DFT results

* BaCoO2 (P3_121, trigonal), (01-12)-oriented surface, top layer O, then O and Co: r2SCAN+U E − E_VBM of occupied surface states 0.34 eV, scalar surface stress ½ Tr f (positive if tensile) 0.1 N/m
* Cs2AgCl3 (Pnma), (012) surface, ending in Cs over AgCl2, Cs and Cl: r2SCAN+rVV10 E − E_VBM of occupied surface states 0.11 eV, scalar surface stress ½ Tr f (positive if tensile) 0.1 N/m
* CuSeO4·5H2O (P-1, triclinic), (001)-oriented surface, top layer a half-occupied layer of Cu, then O: r2SCAN+rVV10 E − E_VBM of occupied surface states 0.21 eV, surface LUMO depth below the bulk conduction band minimum 0.79 eV, scalar surface stress ½ Tr f (positive if tensile) 0.1 N/m
* MgZnSe2 (I-42d), (101) surface, ending in half a plane of Se over Zn: r2SCAN+rVV10 E − E_VBM of occupied surface states 1.35 eV, scalar surface stress ½ Tr f (positive if tensile) 0.1 N/m
* TlCuHfSe3 (Cmcm, orthorhombic), (011)-oriented surface, top layer Cu, then Se: r2SCAN meta-GGA E − E_VBM of occupied surface states 0.13 eV, scalar surface stress ½ Tr f (positive if tensile) 0.2 N/m
* Mg2Ni3O8 (C2/m), (100) surface, ending in Mg over 4 O: r2SCAN+U E − E_VBM of occupied surface states 0.53 eV, scalar surface stress ½ Tr f (positive if tensile) -3.0 N/m
* Ca2B2O5 (P2_1/c, monoclinic), (10-3)-oriented surface, top layer O (out of CaBO4), then CaBO, CaBO3 (out of CaBO4) and CaBO4: r2SCAN meta-GGA E − E_VBM of occupied surface states 0.29 eV, surface LUMO depth below the bulk conduction band minimum 0.40 eV, scalar surface stress ½ Tr f (positive if tensile) 0.3 N/m
* K2NdP2S7 (P21/c), (001) surface, ending in S over S and K: r2SCAN+rVV10 (remark: 4f levels left out) E − E_VBM of occupied surface states 0.42 eV, scalar surface stress ½ Tr f (positive if tensile) 0.1 N/m
* Ca5CoO6 (C2/m), (131) surface, ending in Ca5CoO6 over Ca5CoO6: r2SCAN+U E − E_VBM of occupied surface states 0.16 eV, scalar surface stress ½ Tr f (positive if tensile) 2.1 N/m
* BaMnP2O7 (P-1, triclinic), (010)-oriented surface, top layer 2 O, then Mn: r2SCAN+U E − E_VBM of occupied surface states 0.40 eV, scalar surface stress ½ Tr f (positive if tensile) 0.4 N/m
* RhSbS (P2_13, cubic), (100)-oriented surface, top layer SbS, then Rh: r2SCAN meta-GGA E − E_VBM of occupied surface states 0.35 eV, surface LUMO depth below the bulk conduction band minimum 0.28 eV, scalar surface stress ½ Tr f (positive if tensile) 0.0 N/m
* C4H4BrCsN2O3 (P2_1/c, monoclinic), (001)-oriented surface, top layer H, then O: r2SCAN+rVV10 E − E_VBM of occupied surface states 0.22 eV, scalar surface stress ½ Tr f (positive if tensile) 0.0 N/m
* C30H28CuN8O6S2 (P-1, triclinic), (010)-oriented surface, top layer S, then H and, on the other side, top layer 2 H, then 2 C: r2SCAN+rVV10 E − E_VBM of occupied surface states 0.97 eV, directionally averaged mean tensile surface stress f 0.1 N/m
* Mg2(BO3)F (Pnma, orthorhombic), (210)-oriented surface, top layer O2F, then O: r2SCAN meta-GGA E − E_VBM of occupied surface states 0.26 eV, surface LUMO depth below the bulk conduction band minimum 0.45 eV, scalar surface stress ½ Tr f (positive if tensile) 1.3 N/m
* MgAl4O7 (C2/c, monoclinic), (110)-oriented surface, top layer O, then Al: r2SCAN meta-GGA E − E_VBM of occupied surface states 0.80 eV, surface LUMO depth below the bulk conduction band minimum 0.81 eV, scalar surface stress ½ Tr f (positive if tensile) -0.2 N/m
* RbCrO3Cl (P2_1/c, monoclinic), (001)-oriented surface, top layer O, then RbCrCl: r2SCAN meta-GGA E − E_VBM of occupied surface states 0.11 eV, scalar surface stress ½ Tr f (positive if tensile) 0.2 N/m